Calculated properties

Within PET-OMAD-S+D3(BJ) (machine-learned potential), triclinic Ag2Hg2P2Se7S (P1, triclinic) is found to have a shear sound speed (polycrystalline) of 1.694 km/s and a θD^el of 200.6 K.
orthorhombic Mo2WH3 (Cmcm, orthorhombic) was studied in MACE-MPA-0 (machine-learned potential), where its atomic volume equals 8.8 Å3/atom.
Within PBEsol, LiAl3 (Cmmm) is found to have a DOS near EF (about ±0.2 eV) of 0.384 states/eV per atom, an average electron speed at the Fermi level of 10.80 10⁵ m/s, an unscreened plasma energy averaged over polarisation directions of 9.598 eV and a direction-averaged resistivity scaling figure of merit (ρ0λ) of 6.711 10⁻¹⁶ Ω m².
Pt2AuZn3 (P4/mmm) was studied in HSE06, where its calculated VBM–CBM gap equals 0.00 eV.